First-principles data

* monoclinic CoMg₂Y₂ (No. 15): r2SCAN E_form -0.01 eV/atom
* cubic Cr₄MnTe₈Zn (No. 216): r²SCAN+rVV10 average net Bader charge per Zn atom 0.59 e, average net Bader charge per Mn atom 0.95 e, average net Bader charge per Cr atom 1.04 e, average net Bader charge per Te atom -0.71 e
* rhombohedral InLa₃Ni₈ (No. 160): r2SCAN 5d-projected electron count per La site in the occupied bands 2.6, centroid of the occupied La 5d PDOS (EF = 0) -2.91 eV, 4f-projected electron count per La site in the occupied bands 0.3, centroid of the occupied La 4f PDOS (EF = 0) -1.88 eV, 3d-projected electron count per Ni site in the occupied bands 8.8, centroid of the occupied Ni 3d PDOS (EF = 0) -1.86 eV
* PdCu5Au4 (P4/mmm): r2SCAN E_form -0.08 eV/atom